{"formula": "Zr2Ni3Ir", "sg": "R-3m", "xc": "PET-OMat-S (machine-learned potential)", "energy of formation [eV per atom]": -0.57}
{"formula": "InGa2P2Sb", "sg": "Cm", "xc": "r2SCAN+D4+SOC", "remark": "doubtful: it includes the strain energy of another functional's geometry", "energy of formation [eV per atom]": -0.34}
{"formula": "Pt7SnSb2", "sg": "I4/mmm", "xc": "r2SCAN meta-GGA", "energy of formation [eV per atom]": -0.34}
{"formula": "zinc tin trioxide", "sg": "R3m", "case": "sheet, 1 layer", "xc": "optPBE-vdW", "energy of formation [eV per atom]": -1.51}
{"formula": "CdHg3Se4", "sg": "P-43m", "xc": "PBEsol+D3(BJ)", "remark": "doubtful: it includes the strain energy of another functional's geometry", "energy of formation [eV per atom]": -0.23}
{"formula": "Hf3Zr2Ti2N7", "sg": "C2/m", "xc": "HSE06 hybrid DFT", "remark": "doubtful: it includes the strain energy of another functional's geometry", "energy of formation [eV per atom]": -1.77}
{"formula": "Ti3GaO", "sg": "Cmcm", "xc": "r2SCAN meta-GGA", "energy of formation [eV per atom]": -1.47}
{"formula": "SrPdAgSi2", "sg": "I-4m2", "xc": "OFR2", "remark": "doubtful: it includes the strain energy of another functional's geometry", "energy of formation [eV per atom]": -0.51}
{"formula": "Ag2PbBr4", "sg": "C2/m", "xc": "HSE06 hybrid DFT", "remark": "doubtful: it includes the strain energy of another functional's geometry", "energy of formation [eV per atom]": -0.75}
{"formula": "ScAuAgGa", "sg": "F-43m", "xc": "DFT (PBEsol)", "energy of formation [eV per atom]": -0.51}
{"formula": "Sc2PdCu", "sg": "P4/mmm", "xc": "MS-B86bl", "remark": "doubtful: it includes the strain energy of another functional's geometry", "energy of formation [eV per atom]": -0.62}
{"formula": "Fe5Ni6Cu", "sg": "Cmmm", "xc": "r2SCAN meta-GGA", "energy of formation [eV per atom]": -0.07}